DFT results

When one Ar atom in vitreous ZrSiO4 is calculated with r²SCAN+rVV10 (remark: not checked against measurements; a learned potential made the glass), the incorporation energy at the lowest-energy site (relative to the isolated gas species, negative if bound, median of 5 supercells) is 0.25 eV and the ΔE_sol with ZPE (most stable site, relative to the free gas, < 0 if bound, median of 5 cells) is 0.28 eV.
We ran r²SCAN+rVV10 on one H2 molecule in amorphous Y2O3 (remark: not checked against measurements; a learned potential made the glass; for the intact gas, which may also react with the glass; in some cells counted from a lower form of the glass) and found that its incorporation energy at the lowest-energy site (relative to the isolated gas species, negative if bound, median of 5 supercells) is 0.01 eV and its ΔE_sol with ZPE (most stable site, relative to the free gas, < 0 if bound, median of 5 cells) is 0.17 eV.
We ran PBE0-D3(BJ) on r²SCAN+rVV10 geometries on one Kr atom in vitreous Ga2O3 (remark: not checked against measurements; a learned potential made the glass) and found that its incorporation energy at the lowest-energy site (relative to the isolated gas species, negative if bound, median of 5 supercells) is 1.36 eV.
We ran rev-vdW-DF2 on r²SCAN+rVV10 geometries on one Ne atom in vitreous Ta2O5 (remark: not checked against measurements; a learned potential made the glass) and found that its incorporation energy at the lowest-energy site (relative to the isolated gas species, negative if bound, median of 5 supercells) is 0.00 eV.
We ran rev-vdW-DF2 on r²SCAN+rVV10 geometries on one He atom in vitreous Hf2Si2O5N2 (remark: not checked against measurements; a learned potential made the glass; in some cells a structure isn't fully relaxed) and found that its incorporation energy at the lowest-energy site (relative to the isolated gas species, negative if bound, median of 5 supercells) is 0.00 eV.
We ran r²SCAN+rVV10 on one Ar atom in vitreous WO3 (remark: not checked against measurements; a learned potential made the glass; its cells are open ones, with large voids; in some cells counted from a lower form of the glass) and found that its incorporation energy at the lowest-energy site (relative to the isolated gas species, negative if bound, median of 3 supercells) is -0.26 eV and its ΔE_sol with ZPE (most stable site, relative to the free gas, < 0 if bound, median of 3 cells) is -0.25 eV.
When one H2O molecule in vitreous MgSiO3 is calculated with r²SCAN+rVV10 (remark: not checked against measurements; a learned potential made the glass; for the intact gas, which may also react with the glass), the incorporation energy at the lowest-energy site (relative to the isolated gas species, negative if bound, median of 5 supercells) is -1.45 eV and the ΔE_sol with ZPE (most stable site, relative to the free gas, < 0 if bound, median of 5 cells) is -1.32 eV.
We ran r²SCAN on r²SCAN+rVV10 geometries on one H2O molecule in vitreous Na2Si2O5 (remark: not checked against measurements; a learned potential made the glass; for the intact gas, which may also react with the glass) and found that its incorporation energy at the lowest-energy site (relative to the isolated gas species, negative if bound, median of 5 supercells) is -1.14 eV.
When one Ar atom in amorphous Si44O66 cell representing SiOₓ at x = 1.5 is calculated with r²SCAN on r²SCAN+rVV10 geometries (remark: not checked against measurements; the glass is a bond-switching model), the incorporation energy at the lowest-energy site (relative to the isolated gas species, negative if bound, median of 5 supercells) is -0.05 eV.